Relaxed structures from a DFT study of the aqueous cleavage of the Al-P bond of AlCl2(H2O)-PH2 (a cluster model of AlP) by H3PO4; 3 further explicit waters

They can include metastable forms and fragments. Learned potentials proposed many of the starting structures.

The reactants' complex (1 Al, 2 Cl, 13 H, 8 O and 2 P atoms, singlet), relaxed in B3LYP-D4 in a continuum of water:
26
pbc="F F F"
O 0.161 1.684 0.538
Al -0.309 2.132 -1.163
Cl -2.267 1.279 -1.571
Cl -0.483 4.299 -1.138
P 1.304 1.213 -2.597
O 1.798 -2.668 -0.266
P 1.001 -1.785 0.735
O 1.094 -2.555 2.118
O -0.477 -1.817 0.233
O 1.541 -0.412 0.951
O 1.773 -2.068 -2.742
O -2.273 -0.784 1.732
O -1.606 1.809 2.476
H 0.715 0.838 0.706
H -0.488 1.79 1.298
H 2.384 2.068 -2.251
H 0.919 1.934 -3.758
H 1.766 -2.414 -1.267
H 0.758 -3.469 2.11
H -1.185 -1.36 0.825
H 0.996 -2.446 -3.186
H 1.65 -1.09 -2.799
H -2.081 0.139 2.017
H -3.123 -0.737 1.266
H -2.298 2.48 2.355
H -1.27 1.941 3.378

The products' complex (1 Al, 2 Cl, 13 H, 8 O and 2 P atoms, singlet), relaxed in B3LYP-D4 in a continuum of water:
26
pbc="F F F"
O -0.206 -0.609 -2.657
Al 1.01 -0.929 -1.427
Cl 2.065 -2.78 -1.788
Cl 2.412 0.71 -1.252
P 1.595 -3.529 2.303
O -0.114 0.428 2.059
P -0.863 -0.591 1.132
O -1.188 -1.814 2.077
O -2.138 -0.045 0.571
O 0.123 -1.104 0.074
O -0.711 3.184 -1.408
O -1.998 0.921 -1.789
O 0.207 2.832 1.2
H 0.034 3.278 -2.025
H 0.067 -0.468 -3.576
H 2.139 -4.198 3.427
H 1.812 -4.576 1.375
H -0.004 1.379 1.694
H -0.401 -2.39 2.268
H -0.124 2.973 0.282
H 2.759 -2.79 1.98
H -1.239 3.992 -1.52
H -1.281 0.297 -2.231
H -1.551 1.819 -1.681
H -0.288 3.46 1.75
H -2.115 0.548 -0.838

An intermediate (1 Al, 2 Cl, 13 H, 8 O and 2 P atoms, singlet), relaxed in B3LYP-D4 in a continuum of water:
26
pbc="F F F"
O -1.536 0.42 0.356
Al -0.267 1.619 -0.36
Cl -1.329 1.834 -2.266
Cl -0.555 3.103 1.228
P 1.434 3.438 -1.416
O -1.766 -1.862 -0.838
P -0.468 -2.616 -0.957
O -0.63 -3.903 -1.886
O 0.597 -1.739 -1.765
O 0.149 -3.107 0.333
O -1.099 -0.263 2.957
O 1.087 0.461 -0.248
O 1.041 -1.201 1.71
H -1.664 -0.472 -0.121
H -1.46 0.211 1.322
H 2.537 3.948 -0.695
H 2.066 3.214 -2.659
H -0.985 0.456 3.6
H -1.147 -3.753 -2.697
H 0.685 -2.045 1.195
H -1.701 -0.9 3.377
H 0.825 -0.894 -1.286
H 1.984 0.769 -0.439
H 1.125 -0.485 0.974
H 0.788 4.656 -1.715
H 0.288 -0.89 2.295

An intermediate (1 Al, 2 Cl, 13 H, 8 O and 2 P atoms, singlet), relaxed in B3LYP-D4 in a continuum of water:
26
pbc="F F F"
O -1.936 0.294 0.419
Al -0.457 1.366 -0.146
Cl 1.391 2.486 -0.865
Cl -1.754 3.22 0.106
P -1.218 1.225 -2.565
O 0.78 -2.577 -1.763
P 0.065 -1.966 -0.617
O 0.651 -2.585 0.728
O 0.494 -0.374 -0.474
O -1.44 -1.944 -0.603
O 3.04 -0.219 -0.174
O 0.183 1.311 1.663
O -0.092 -1.06 2.834
H -2.824 0.671 0.317
H -1.924 -0.659 0.041
H -1.146 2.432 -3.284
H -0.526 0.363 -3.44
H 3.296 0.677 -0.449
H 0.357 -2.104 1.549
H -1.018 -1.2 3.097
H 3.513 -0.816 -0.776
H 1.515 -0.287 -0.387
H 1.07 1.663 1.84
H 0.103 0.435 2.147
H -2.548 0.846 -2.84
H 0.428 -1.198 3.643

An intermediate (1 Al, 2 Cl, 13 H, 8 O and 2 P atoms, singlet), relaxed in B3LYP-D4 in a continuum of water:
26
pbc="F F F"
O -2.331 -0.341 -0.28
Al -0.84 -0.351 0.944
Cl -2.141 -1.238 2.585
Cl -1.159 1.88 1.607
P 1.132 -0.315 2.594
O 0.6 1.596 -2.442
P 1.236 1.07 -1.089
O 1.409 2.339 -0.136
O 0.21 0.154 -0.446
O 2.567 0.464 -1.359
O 2.183 -2.204 -0.466
O -0.3 -2.157 0.436
O -2.09 1.497 -2.227
H -2.297 0.333 -1.018
H -3.232 -0.343 0.08
H 1.762 -1.526 2.952
H 2.267 0.453 2.26
H 2.392 -1.308 -0.821
H 0.624 2.472 0.448
H -2.478 2.346 -1.955
H 2.354 -2.816 -1.197
H -0.397 1.631 -2.419
H -0.422 -2.876 1.076
H 0.635 -2.229 0.06
H 0.857 0.203 3.874
H -2.54 1.266 -3.057

An intermediate (1 Al, 2 Cl, 13 H, 8 O and 2 P atoms, singlet), relaxed in B3LYP-D4 in a continuum of water:
26
pbc="F F F"
O -2.615 0.266 -0.202
Al -1.225 1.535 -0.025
Cl -0.678 1.37 -2.157
Cl -2.572 3.091 0.717
P 0.651 3.326 0.131
O -1.953 -2.056 -0.924
P -0.878 -2.684 -0.072
O -1.326 -4.2 0.161
O 0.473 -2.869 -0.893
O -0.607 -1.992 1.242
O 1.859 -0.61 -1.3
O -0.304 0.52 1.168
O 2.287 0.591 1.156
H -2.375 -0.7 -0.508
H -3.254 0.189 0.526
H 0.307 4.488 -0.587
H 0.989 3.896 1.376
H 1.233 0.016 -1.713
H -0.725 -4.715 0.726
H 2.672 -0.025 1.798
H 2.571 -0.728 -1.949
H 0.994 -2.027 -1.04
H -0.488 -0.498 1.221
H 0.702 0.609 1.257
H 1.934 3.079 -0.395
H 2.329 0.129 0.287

An intermediate (1 Al, 2 Cl, 13 H, 8 O and 2 P atoms, singlet), relaxed in B3LYP-D4 in a continuum of water:
26
pbc="F F F"
O -1.525 0.646 0.751
Al -0.171 1.694 -0.12
Cl -1.746 3.133 -0.944
Cl 0.352 2.936 1.742
P 1.606 3.076 -1.337
O -0.899 -1.848 -1.554
P -0.072 -2.673 -0.606
O 0.227 -4.049 -1.365
O 1.203 -2.033 -0.115
O -0.937 -3.167 0.64
O -0.935 -1.233 2.524
O 1.177 0.451 0.405
O -0.306 0.628 -1.721
H -1.288 -0.026 1.455
H -2.346 1.086 1.023
H 2.96 2.872 -0.997
H 1.703 3.015 -2.744
H -0.066 -1.132 2.946
H 0.775 -4.674 -0.861
H -0.96 -2.503 1.38
H -1.57 -1.32 3.254
H 1.525 0.561 1.303
H 1.179 -0.555 0.181
H -0.553 -0.368 -1.655
H 1.518 4.47 -1.16
H -0.851 1.012 -2.426

The products' complex (1 Al, 2 Cl, 13 H, 8 O and 2 P atoms, singlet), relaxed in B3LYP-D4 in a continuum of water:
26
pbc="F F F"
O -1.95 0.063 -0.537
Al -1.79 -0.816 1.044
Cl -3.374 -0.121 2.313
Cl -1.902 -2.917 0.644
P 1.616 -2.79 -0.611
O 0.113 2.107 1.889
P 0.761 0.767 1.805
O -0.227 -0.414 1.725
O 1.785 0.655 0.621
O 1.615 0.386 3.087
O 0.972 1.641 -1.624
O -1.373 2.567 -0.32
O -0.309 -0.718 -2.39
H -1.377 -0.266 -1.308
H -1.823 1.076 -0.496
H 1.398 -4.191 -0.58
H 3.026 -2.871 -0.749
H -0.903 2.553 0.555
H 0.258 -1.416 -1.989
H 1.477 1.057 -0.271
H 0.19 2.166 -1.355
H 0.585 0.856 -2.07
H -2.048 3.261 -0.274
H 1.614 -2.607 0.791
H -0.62 -1.071 -3.238
H 2.286 1.045 3.338

The products' complex (1 Al, 2 Cl, 13 H, 8 O and 2 P atoms, singlet), relaxed in B3LYP-D4 in a continuum of water:
26
pbc="F F F"
O -2.334 -0.06 -0.939
Al -1.151 -0.787 0.413
Cl -2.962 -1.686 1.492
Cl -1.195 1.217 1.629
P 3.061 -0.57 2.288
O 0.912 1.341 -2.359
P 1.378 0.681 -0.99
O 1.364 1.861 0.086
O 0.31 -0.324 -0.566
O 2.751 0.155 -1.169
O -1.072 -2.49 -0.628
O 0.008 -1.631 1.725
O -1.629 2.2 -2.152
H -2.1 0.802 -1.389
H -3.277 -0.018 -0.71
H 4.143 -1.074 1.526
H 3.424 0.795 2.195
H -1.887 -3.009 -0.726
H 0.56 1.835 0.665
H -1.72 2.992 -1.596
H -0.669 -2.424 -1.51
H -0.017 1.701 -2.34
H -0.358 -1.832 2.602
H 0.924 -1.278 1.867
H 3.647 -0.8 3.558
H -2.108 2.401 -2.973
